Calculated properties

HfTiSnS₆ (R3̄), +0.75% [112̄0] uniaxial strain; rev-vdW-DF2; volume per atom: 22 Å³ per atom
Ti₃Pd₂PtGe₂Si (Amm2); PBEsol; volume per atom: 15 Å³ per atom
D03 Cu₃Al, +1% [111] uniaxial strain; PBEsol; volume per atom: 12 Å³ per atom
BaFeGeO₆ (P312); PBEsol; volume per atom: 14 Å³ per atom
InSc2Al4N7 (R3m); PET-MAD-S 1.6 (machine-learned potential); volume per atom: 12 Å³ per atom
In₂Cu₃ (R3̄m); HSE12s; volume per atom: 18 Å³ per atom
Mg₅SnS₅Se (Pm); PBEsol; volume per atom: 19 Å³ per atom
LaAgGe₂Al (I4̄m2); PET-OMat-S (machine-learned potential); volume per atom: 21 Å³ per atom